Computed values

CaScBi (I4/mmm, no. 139) / revTPSS / E_f: -0.7 eV atom⁻¹